Crystal & Case & Method & Site-projected magnetic moment of the outermost Gd atoms [μB] & Site-projected magnetic moment of the outermost Ru atoms [μB] \\
\hline
pyrochlore gadolinium ruthenate(110) slab & top layer a half layer of GdRu, then 2 O & r²SCAN & 6.79 & 1.55 \\